DFT results

A surface Al atom (bonded to 5 O; 1.5 Å below the adsorbate-free surface's top heavy atom) beside intact adsorbed WF6 on bare alpha-Al2O3 (0001) (adsorbate coverage of 0.73 per nm²) was studied in r2SCAN ΔSCF on r2SCAN+rVV10 geometries (remark: its lab check passed, but had no case like this; partly dissociated, with a bond stretched by over 18%; its calibration, in a metal, may not carry over; at best metastable, as a reacted form is lower; a bond of the surface opens), where its core-level Al 2p3/2 binding energy (from the vacuum level of the adsorbate-free surface, calibrated to one measured line) equals 78.91 eV.